Within DFT-HSE06, fergusonite ytterbium orthotantalate (C2/c) is found to have a calculated minimum vertical gap between the valence and conduction bands of 4.63 eV.